First-principles data

Q: What does PBEsol on HSE06 geometries give for a missing Ga atom complexed with a Mn dopant on a Ga site (V_{Ga}–Mn_{Ga}) in alpha-gallium(III) nitride (charge +2, spin 5/2, about Cs symmetry, nucleus: Ga with 4 N at 1.93 to 1.94 Å, 5.57 Å from the atom with the most spin, mean of 2 alike) (remark: a state with opposed spins is lower; the ground state is unsure; not a gapped ground state in this method; the isotropic part lacks core polarization)?
A: The A_iso(⁶⁹Ga) is -18.6 MHz and the axial hyperfine coupling constant b of ⁶⁹Ga (with A∥ = a + 2b) is -0.48 MHz.